DFT results

orthorhombic Y2W3O12 (Pbcn)
functional: DFT (r2SCAN)
E_form: -2.85 eV/atom
measured: formation enthalpy = -4740 kJ/mol

K3CuSn2Si2 (Pmmn)
functional: hybrid DFT (HSE06)
E_form: -0.12 eV/atom